According to DFT-PBE, holmium oxide bromide (P4/nmm) has a formation energy per atom of -2.94 eV atom⁻¹.
At the r2SCAN+rVV10 level, BaClS₂Sc (Pnma) shows a net magnetization of 0.00 μ_B/atom.
According to TASK, F₇GaRa₂ (C2/m) has a calculated E_g,dir^TASK − E_g,fund^TASK of 0.10 eV.
At the DFT (r2SCAN) level, Ba2MgTeO6 (Fm-3m) shows a shear modulus of 80 GPa and a Young's modulus of 198 GPa.
At the hybrid DFT (HSE06) level, BiRhS (P2₁3) shows a calculated energy gap of 0.94 eV.
According to DFT (r2SCAN), InLi₂Mg (Fm-3m) has a net magnetization of 0.00 μ_B/atom.
At the DFT-PBE level, CrHO₂Sr (P4/mmm) shows a formation energy per atom of -1.83 eV atom⁻¹.
At the PBEsol, quasi-harmonic to first order level, Pt₃ScY₂ (Immm) shows an average linear thermal expansion coefficient at room temperature (PBEsol) of 10.0 10⁻⁶/K, an average linear thermal expansion coefficient from 300 to 1000 K calculated with PBEsol of 10.4 10⁻⁶/K and a PBEsol Grüneisen parameter γ at room temperature of 1.81.
At the DFT (r2SCAN) level, BNi₃Sn (Pm-3m) shows a centroid of the occupied nickel d states of -2.41 eV.
According to DFT (r2SCAN), Mn2Ni4GaSi (R-3m) has an average volume per atom of 11.7 Å³ per atom.
At the DFT (r2SCAN) level, N₃Nb₂Ta₄ (C2/m) shows a net magnetization of 0.00 μ_B/atom.
According to DFT (r2SCAN), BFeMn (P4/mbm) has an average volume per atom of 9.6 Å³ per atom.